r2SCAN gives the (111) surface of AuRuTe4 in P2/m a surface energy per unit area of 0.45 J m⁻².
r2SCAN+rVV10 predicts that BaPt2In2 in I4/mmm has a volumetric mass density of 10.53 g cm⁻³, an energy relative to competing phases of 12 meV atom⁻¹, a cohesive energy E_c of 4.72 eV per atom and a DOS(E_F) of 0.56 per eV per atom.